Calculations on LaNi2As2 in I4/mmm with r2SCAN yield a bulk modulus of 92 GPa.
Calculations on RbLuSb2O7 in Ima2 with r2SCAN yield a bulk modulus of 145 GPa.
Calculations on MgNi3Pd4 in P4/mmm with PBEsol yield a bulk modulus of 176 GPa.
With r2SCAN+rVV10, we obtain for Ti₂MnSe₆ in P-31m a bulk modulus of 34 GPa.
Calculations on SnZnCdSb₂Te in P3m1 with r2SCAN+rVV10 yield a bulk modulus of 45 GPa.
With r2SCAN+rVV10, we obtain for InBrF₂ in Cmcm a bulk modulus of 27 GPa.
Calculations on L10 PdNi in P4/mmm with PBEsol yield a bulk modulus of 211 GPa.
Calculations on NbGaCa₂N₄ in I-4 with r2SCAN yield a bulk modulus of 97 GPa.